First-principles data

NiAs-type CrTe (P63/mmc) by BEEF-vdW (remark: without LO-TO splitting) -> highest-frequency Γ mode without LO–TO splitting 191 cm⁻¹
rhombohedral Ga2Al3P2Sb3 (R3m, rhombohedral) by r2SCAN (remark: without LO-TO splitting) -> highest-frequency Γ mode without LO–TO splitting 386 cm⁻¹
VN2F4 (P-1) by r²SCAN+D3(BJ) (remark: without LO-TO splitting) -> highest-frequency Γ mode without LO–TO splitting 2420 cm⁻¹
tetragonal TaPt8 (I4/mmm, tetragonal), +1.6% axial strain along [100] at fixed cross-section by PBEsol (remark: without LO-TO splitting) -> highest-frequency Γ mode without LO–TO splitting 175 cm⁻¹